* [Pd(CH2N5)(OH)(H2O)2]⁰(aq), square planar, singlet, ligand bound by 1 ring N; ligand, in any protonation state: 5-aminotetrazolate: ωB97M-V/SMD//B3LYP-D4 with no outer waters Wiberg bond order from Pd to the ligand's ring N 0.46, Wiberg bond order from Pd to hydroxide 0.52, lowest Wiberg bond order from Pd to water 0.23, highest Wiberg bond order from Pd to water 0.24